GGA-PBEsol run on PdCdSi in Fmmm, at 4.5 GPa finished: mean density of states in a window of roughly ±0.2 eV centred on E_F = 0.322 states/eV per atom
SevenNet-l3i5+D3(BJ) (machine-learned potential) run on ordered InGa0.5Al0.5O3 in R3, rhombohedral finished: V/N = 10.8 Å³ per atom
GGA-PBE run on HfV3S4O4 in Cmmm, orthorhombic, with the lattice vectors of HfW3S4O4 finished: mean nearest-neighbor separation = 2.140 angstrom, first-shell ⟨d⟩ at the V site = 2.033 angstrom
PET-OMat-S (machine-learned potential) run on Pd4GeSi3 in R3 (remark: without LO-TO splitting) finished: highest optical phonon frequency at Γ = 256 1/cm